First-principles data

At the r2SCAN level, an In atom (bonded to 6 O; 2.68 Å from the defect) at interstitial H (charge +1; as a hydroxyl; nearest metals Ga at 2.5 Å, Ga at 2.5 Å, In at 2.7 Å, In at 2.7 Å and In at 3.0 Å) in amorphous InGaZnO$_4$ quenched at 3 K/ps (remark: not checked against measurements; a learned potential made the glass; without the cell's charged background, about 0.2 eV higher per unit of positive charge; with the core hole its sign may differ) shows an initial-state contribution to the In 1s binding energy shift from the average over In atoms in the defect-free film of -0.23 eV and an initial-state indium 1s core-electron binding energy minus that of the same atom without the defect of 0.26 eV.